Calculated properties

SrGa2As2 (space group P2/m) | AMSET without the carriers' screening of phonons (r²SCAN's bands fitted to HSE06's, with spin-orbit coupling) | mobility of electrons at 600 K by AMSET: 181 cm²/(V s) | peak power factor with electrons at 600 K by AMSET: 21.2 μW/(cm K²) | Seebeck coefficient with 10¹⁹ electrons per cm³ at 600 K by AMSET: -219 μV/K | peak figure of merit with electrons at 600 K for an assumed lattice: 0.46 | mobility of electrons at 600 K by AMSET along the second-best axis: 168 cm²/(V s) | rate at which polar phonons scatter electrons in the pure crystal at 600 K: 45.4 per ps
LiGaO2 (space group Pna21) | AMSET without the carriers' screening of phonons (r²SCAN's bands fitted to HSE06's, with spin-orbit coupling) | mobility of electrons at 600 K by AMSET: 22 cm²/(V s) | peak power factor with electrons at 600 K by AMSET: 1.9 μW/(cm K²) | Seebeck coefficient with 10¹⁹ electrons per cm³ at 600 K by AMSET: -241 μV/K | peak figure of merit with electrons at 600 K for an assumed lattice: 0.10 | mobility of electrons at 600 K by AMSET along the second-best axis: 22 cm²/(V s) | rate at which polar phonons scatter electrons in the pure crystal at 600 K: 164.5 per ps
BaLaCuTe3 (space group Pnma) | AMSET without the carriers' screening of phonons (r²SCAN's bands fitted to HSE06's, with spin-orbit coupling) | mobility of electrons at 600 K by AMSET: 15 cm²/(V s) | peak power factor with electrons at 600 K by AMSET: 3.6 μW/(cm K²) | Seebeck coefficient with 10¹⁹ electrons per cm³ at 600 K by AMSET: -306 μV/K | peak figure of merit with electrons at 600 K for an assumed lattice: 0.19 | mobility of electrons at 600 K by AMSET along the second-best axis: 10 cm²/(V s) | rate at which polar phonons scatter electrons in the pure crystal at 600 K: 234.6 per ps
Al2GeS (space group I-42d) | AMSET without the carriers' screening of phonons (r²SCAN's bands fitted to HSE06's, with spin-orbit coupling) | mobility of electrons at 600 K by AMSET: 76 cm²/(V s) | peak power factor with electrons at 600 K by AMSET: 18.9 μW/(cm K²) | Seebeck coefficient with 10¹⁹ electrons per cm³ at 600 K by AMSET: -322 μV/K | peak figure of merit with electrons at 600 K for an assumed lattice: 0.63 | mobility of electrons at 600 K by AMSET along the second-best axis: 70 cm²/(V s) | rate at which polar phonons scatter electrons in the pure crystal at 600 K: 53.8 per ps
stannite CZGeS (space group I-42m) | AMSET without the carriers' screening of phonons (r²SCAN's bands fitted to HSE06's, with spin-orbit coupling) | mobility of electrons at 600 K by AMSET: 128 cm²/(V s) | peak power factor with electrons at 600 K by AMSET: 9.5 μW/(cm K²) | Seebeck coefficient with 10¹⁹ electrons per cm³ at 600 K by AMSET: -226 μV/K | peak figure of merit with electrons at 600 K for an assumed lattice: 0.36 | mobility of electrons at 600 K by AMSET along the second-best axis: 126 cm²/(V s) | rate at which polar phonons scatter electrons in the pure crystal at 600 K: 47.8 per ps
Na2SnS3 (space group Cmc21) | AMSET without the carriers' screening of phonons (r²SCAN's bands fitted to HSE06's, with spin-orbit coupling) | mobility of electrons at 600 K by AMSET: 10 cm²/(V s) | peak power factor with electrons at 600 K by AMSET: 1.5 μW/(cm K²) | Seebeck coefficient with 10¹⁹ electrons per cm³ at 600 K by AMSET: -273 μV/K | peak figure of merit with electrons at 600 K for an assumed lattice: 0.08 | mobility of electrons at 600 K by AMSET along the second-best axis: 10 cm²/(V s) | rate at which polar phonons scatter electrons in the pure crystal at 600 K: 308.0 per ps
Ge3P4 (space group I-42m), temperature: 600, bands: hse06, carriers: electrons, doping: 19 | AMSET without the carriers' screening of phonons (r²SCAN's bands fitted to HSE06's, with spin-orbit coupling) | mobility of electrons at 600 K by AMSET: 291 cm²/(V s) | mobility of electrons at 600 K by AMSET along the second-best axis: 217 cm²/(V s) | share of polar phonons in the pure crystal's scattering of electrons at 600 K: 90 % | rate at which polar phonons scatter electrons in the pure crystal at 600 K: 14.9 per ps | mobility with 10¹⁹ electrons per cm³ at 600 K by AMSET: 170 cm²/(V s) | conductivity with 10¹⁹ electrons per cm³ at 600 K by AMSET: 272 S/cm